rhombohedral C1 N3 Ta1 (R3̄c)
functional: r2SCAN
volume per atom: 9.7 Å³/atom

tetragonal Ge2 Mn1 V1 Zr2 (P4̄m2), (110) slab
functional: r2SCAN
E_vac − EF: 4.02 eV

rhombohedral As8 Ba1 La9 S1 Se1 (R3m)
functional: r2SCAN+rVV10
ΔEf: -1.96 eV atom⁻¹

orthorhombic Mg5 Pt2 (Ibam)
functional: r2SCAN
ΔEf: -0.67 eV atom⁻¹

Nd11As12Se11 (Pm)
functional: r2SCAN+rVV10
remark: 4f moments left out
net magnetic moment μ: 0.00 μB per atom

monoclinic O3 Pt1 Te1 (C2/m)
functional: HSE06+D3
ΔEf: -0.65 eV atom⁻¹

rhombohedral O3 Sn1 Zr1 (R3̄)
functional: r2SCAN+rVV10
bulk modulus K: 40 GPa

AgGe23O47 (Pm)
functional: r2SCAN
volume per atom: 9.6 Å³/atom

monoclinic As1 Ca1 Ge1 (P2₁/c)
functional: r2SCAN+rVV10
G-modulus: 33 GPa
E-modulus: 81 GPa

rhombohedral As2 Cs6 Se1 Zn1 (R3̄m)
functional: G0W0 from r2SCAN
computed electronic energy gap Eg in the G0W0 approximation: 2.00 eV

Zr2AlGeSi2 (Amm2)
functional: r2SCAN
computed energy gap: 0.00 eV

triclinic Ag23 Al7 F48 Gd1 K1 (P1)
functional: r2SCAN
density: 5.88 g/cm3
decomposition energy (negative if stable): 16 meV atom⁻¹
cohesive energy of the solid: 4.05 eV atom⁻¹

monoclinic Cl5 Gd3 O6 Si2 (C2/m)
functional: r2SCAN
volume per atom: 20.0 Å³/atom

orthorhombic Ba1 O6 Pb2 Sr1 (Pmn2₁), neutral O monovacancy, O-rich growth conditions
functional: r2SCAN
ΔEf: 1.08 eV

trigonal Fe7 Mn2 Si3 (P3̄m1), (112̄0) slab
functional: RPBE
RPBE adsorption energy of N: -1.08 eV

Cs2RbAl2AsSe3 (P212121), (101) surface
functional: r2SCAN+rVV10
electron affinity (semilocal DFT): 0.81 eV
ionization potential (semilocal DFT): 2.92 eV

Zr2Al3Si (P63/mmc)
functional: r2SCAN
mean formation energy of a set of vacancies: 0.94 eV

tetragonal Ag1 As1 Ba2 Hf1 O3 (P4/nmm)
functional: r2SCAN
net magnetic moment μ: 0.00 μB per atom

monoclinic F4 O4 Sn3 (P2/c)
functional: r2SCAN+rVV10
net magnetic moment μ: 0.00 μB per atom

tetragonal Bi2 Hf1 O4 S1 (P4/mmm)
functional: HSE06
computed energy gap: 1.64 eV

CaPbO2 (C2/c)
functional: r2SCAN
ΔEf: -2.11 eV atom⁻¹

triclinic Cr1 F6 Na1 (P1̄), (101) slab
functional: r2SCAN+U+rVV10
ionization potential: 8.65 eV

hexagonal ordered Ba₀.₅Ca₀.₅Te (P6₃/mmc)
functional: the study of doping limits (r2SCAN+rVV10, against HSE06's band edges)
n-type Fermi-level pinning position below the conduction band edge: -1.13 eV
p-type doping limit above the VBM: -0.62 eV

Heusler MgNi2In (Fm-3m)
functional: r2SCAN
density: 7.45 g/cm3
cohesive energy of the solid: 3.53 eV atom⁻¹
D(EF): 0.572 per eV per atom

RuZn (P4/nmm)
functional: LDA
net magnetic moment μ: 0.00 μB per atom

orthorhombic ordered Ta₀.₅Nb₀.₅Si₂ (Amm2)
functional: r2SCAN+rVV10
ΔEf: -0.35 eV atom⁻¹

Cu2MoTe4 (I-42m)
functional: r2SCANh
volume per atom: 29.1 Å³/atom

hexagonal Ag1 As1 Ba2 Se1 (P6₃/mmc)
functional: r2SCAN+rVV10
net magnetic moment μ: 0.00 μB per atom

Y3Cu4Si4 (Immm)
functional: r2SCAN
bulk modulus K: 114 GPa

orthorhombic N1 Pd1 Y2 (Cmcm)
functional: LDA
density: 7.18 g/cm3
decomposition energy (negative if stable): 132 meV atom⁻¹
D(EF): 0.64 per eV per atom

triclinic Al2 Cs1 Ga3 Se9 Te3 Zn4 (P1)
functional: HSE06
computed smallest direct gap: 2.82 eV
computed band gap with SOC: 2.66 eV

cubic Cs2 O3 Sn2 (I2₁3)
functional: r2SCAN+rVV10
G-modulus: 14 GPa
E-modulus: 36 GPa